* CH3CH2CH adsorbed on Ru(10-11): rev-vdW-DF2 (remark: some starts fell apart, so it may be short-lived) net charge of the adsorbed species by Bader analysis -0.36 e, adsorption-induced work function change at a coverage of one adsorbate per 0.93 nm² -0.52 eV, largest harmonic frequency of the adsorbed species 3013 cm⁻¹
* adsorbed NH$_{3}$ on Mo(110) with preadsorbed Cl at 8.9 atoms/nm², in-plane cell area 1.12 nm²: rev-vdW-DF2 (remark: the layer rearranges into a higher form than its reference, and a lower one may exist) net charge of the adsorbed species by Bader analysis 0.10 e, adsorption-induced work function change 0.07 eV, largest harmonic frequency of the adsorbed species 3392 cm⁻¹